Task: estimate the r²SCAN result for interstitial In in zinc-blende InP [F-43m] (in its lowest form at each charge).
Answer: principal value of the isotropic elastic dipole tensor, P, for q = +1 and E_F = E_VBM (positive = expansive) 13.7 eV

Task: estimate the DD-r2SCAN result for a pair made of a substitutional gallium atom and a substitutional selenium atom (Ga_Si–Se_Si) in silicon (most favourable atomic arrangement for each defect charge).
Answer: principal value of the isotropic elastic dipole tensor, P, for q = +1 and E_F = E_VBM (positive = expansive) 4.8 eV